DFT results

Compound; Symmetry; Case; Theory; Remark; Ballistic-limit conductance per cross-sectional area, current crossing the (0001) plane [×10¹⁵ S/m²]; Ballistic-limit conductance per cross-sectional area, current crossing the (10-10) plane [×10¹⁵ S/m²]; Ballistic-limit conductance per cross-sectional area, current crossing the (11-20) plane [×10¹⁵ S/m²]; Ballistic-limit conductance per cross-sectional area, current crossing the (10-11) plane [×10¹⁵ S/m²]
La3ZrSb5; P63/mcm; r2SCAN structure; LAK; without dispersion, so weakly bound layers or chains may lie too far apart; 0.304; 0.144; 0.145; 0.270